r²SCAN predicts that Ir [Fm-3m] (sheared along [11-2] on (111), cell otherwise free to relax) (remark: past the first instability in r2SCAN) has a minimum Ir–Ir distance at maximum stress among atoms that are neighbors in the unstrained crystal of 2.68 Å and a length of the longest original Ir–Ir bond at the stress maximum of 2.95 Å.